Computed values

bare W(110) vs. amorphous Si<sub>3</sub>N<sub>4</sub>, NH<sub>2</sub> and NH densities 4.3 and 4.3 nm⁻², initial uptake of tetrakis(dimethylamido)molybdenum after the inhibitor aniline (100 Pa; a layer with a one-molecule gap in each cell wherever it stays), precursor pressure at the surface 10 Pa
functional: transition-state theory on rev-vdW-DF2//r2SCAN+rVV10 (no better than guessing on published processes)
remark: this method missed its lab check on sticking probabilities; first steps on ideal surfaces, not a film's selectivity; one patch of a glass that a learned potential made; the reference surface relaxed to a lower form; the slab has a lower form; this approach missed its lab check on selectivity; uptake on W(110) may be too high
log10 of the W(110)/Si<sub>3</sub>N<sub>4</sub> uptake rate ratio at 150 °C: 7.3
log10 of the W(110)/Si<sub>3</sub>N<sub>4</sub> uptake rate ratio at 250 °C: 7.2
log10 of the W(110)/Si<sub>3</sub>N<sub>4</sub> uptake rate ratio at 350 °C: 7.1